Simulation summary

When ordered Mg0.5Cd0.5BeS2 (Pc) is calculated with DFT (r2SCAN), the energy above competing phases is 44 meV/atom. When LaZnSbTe (P-3m1) is calculated with r²SCAN+rVV10, the energy above competing phases is 177 meV/atom and the states at Fermi level is 0.03 per eV per atom. We ran r²SCAN+rVV10 on LiAgF4 (Cmc2_1) and found that its energy above competing phases is 39 meV/atom. When DyY3S6 (P2_1/m) is calculated with r²SCAN+rVV10, the energy above competing phases is 7 meV/atom. We ran DFT (r2SCAN) on KLiBa7Al12O24Te (R3m) and found that its energy above competing phases is 27 meV/atom. We ran r²SCAN+U on LiMn2FeO6 (C2/m) and found that its energy above competing phases is 68 meV/atom. When TaNb (P42/mmc) is calculated with DFT (r2SCAN), the energy above competing phases is 51 meV/atom and the states at Fermi level is 0.96 per eV per atom. We ran r²SCAN+rVV10 on NaTaTe2 (P2_1/m) and found that its energy above competing phases is 30 meV/atom and its cohesive energy is 4.26 eV/atom. When Rb3La2AuS4 (R-3m) is calculated with DFT (r2SCAN) (remark: with spin-orbit coupling), the energy above competing phases is 31 meV/atom. We ran DFT (r2SCAN) on SrBiO3 (R-3) and found that its energy above competing phases is 22 meV/atom. We ran DFT (r2SCAN) on Zr7RhInAl (P4/mmm) and found that its energy above competing phases is 29 meV/atom and its states at Fermi level is 0.66 per eV per atom. We ran DFT (r2SCAN) on MgMo9Zn7Al18Ge (P1) and found that its energy above competing phases is 38 meV/atom and its states at Fermi level is 0.15 per eV per atom. We ran DFT (r2SCAN) on ScTc2 (Fd-3m) and found that its energy above competing phases is 35 meV/atom and its states at Fermi level is 0.92 per eV per atom. When ordered ZnIn0.5Ga0.5AlSnN4 (Pc) is calculated with r²SCAN+rVV10, the energy above competing phases is 14 meV/atom and the cohesive energy is 4.45 eV/atom. We ran r²SCAN+rVV10 on Sc4Cr5MoO24 (Cmm2) and found that its energy above competing phases is 39 meV/atom. When copper aluminum telluride (P2_1/c) is calculated with r²SCAN+rVV10, the energy above competing phases is 62 meV/atom. We ran DFT (r2SCAN) on La3Ga14Pb2 (I4/mmm) (remark: with spin-orbit coupling) and found that its energy above competing phases is 31 meV/atom. We ran DFT (r2SCAN) on NaSrP (F-43m) and found that its energy above competing phases is 17 meV/atom. We ran HSEsol on Mg13ZnGe14Sb27P (P1) and found that its energy above competing phases is 93 meV/atom. We ran r²SCAN+D4 on hafnium silicon telluride (I4/mmm) (remark: with spin-orbit coupling) and found that its energy above competing phases is 71 meV/atom. When LiBa7Ca8(O2)16 (P1) is calculated with PBE0, the energy above competing phases is 65 meV/atom. When Ca7Mg16PtF48 (Cm) is calculated with r²SCAN0, the energy above competing phases is 66 meV/atom. When SiB31P32 (R3m) is calculated with r²SCAN+rVV10, the energy above competing phases is 58 meV/atom and the cohesive energy is 5.33 eV/atom. When K8Sr8PbSn7HCl38F (P1) is calculated with r²SCAN+rVV10, the energy above competing phases is 31 meV/atom.